First-principles data

| formula | system | theory | d$_{min}$(O_ads-W_surf) [Å] |
|---|---|---|---|
| Ti(OiPr)4 adsorbed on W(110), with half a layer of O in threefold hollows (2×1) | coverage 0.59 per nm², intact | rev-vdW-DF2 | 2.13 |